Simulation summary

With rSCAN, we obtain for tetragonal Hf3Ge2 (space group P4/mbm) a density of states N(E) averaged over approximately EF ± 0.2 eV of 0.622 states/eV per atom.